DFT results

Crystal  System  Method  Remark  min. W-W bond distance [angstrom]  Longest W-W bond distance [angstrom]  r(W_surf–N_ads) [angstrom]
pristine tungsten (110) substrate  surface W atom (bonded to 10 W, and to N of the adsorbate; 0.2 Å above the adsorbate-free surface's top heavy atom; one of 3 alike) beside intact adsorbed SiH(NMe2)3, adsorbed at an areal density of 0.88/nm²  r2SCAN+rVV10  at best metastable, as a reacted form is lower  2.74  3.21  2.27